GGA-PBEsol gives the (11-20) face of Si3C in R3m (3.4 Å thick film) an electron affinity χ of 4.2 eV.